First-principles data

Q: What does DFT-r2SCAN give for In2Ce (space group Imma)?
A: The saturation magnetization is 0.21 T and the spin polarisation P(E_F) is 8 %.

Task: estimate the DFT-r2SCAN result for Ga2Mn2Si (space group P-3m1).
Answer: saturation magnetization 0.77 T and spin polarisation P(E_F) -32 %

Q: What does DFT-r2SCAN give for Zn2Ba2Ge (space group C2/m)?
A: The saturation magnetization is 0.013 T and the spin polarisation P(E_F) is -12 %.

Q: What does DFT-r2SCAN give for Co2TaTi (space group Fm-3m)?
A: The saturation magnetization is 0.60 T and the spin polarisation P(E_F) is 79 %.

Task: estimate the DFT-r2SCAN result for MnTaSi (space group Pnma).
Answer: saturation magnetization 0.58 T and spin polarisation P(E_F) -31 %

Task: estimate the r2SCAN+rVV10 result for Cs3Y3NpSe8 (space group R-3m).
Answer: saturation magnetization 0.069 T

Task: estimate the DFT-r2SCAN result for Ca(BF4)3 (space group P63/m).
Answer: saturation magnetization 0.058 T and spin polarisation P(E_F) -100 %

Q: What does DFT-r2SCAN give for Sc2Se (space group Pnma)?
A: The saturation magnetization is 0.080 T and the spin polarisation P(E_F) is 1 %.

Task: estimate the r2SCAN+rVV10 result for C24H36CoN2O8 (space group P1).
Answer: saturation magnetization 0.057 T

Q: What does DFT-r2SCAN give for PaY3Na3S8 (space group R-3m)?
A: The saturation magnetization is 0.032 T.

Q: What does r2SCAN+U give for PtCuSr2O6 (space group P2_1/c)?
A: The saturation magnetization is 0.28 T and the spin polarisation P(E_F) is -100 %.

Q: What does DFT-r2SCAN give for Ag5Ca2F12 (space group P-1)?
A: The saturation magnetization is 0.043 T.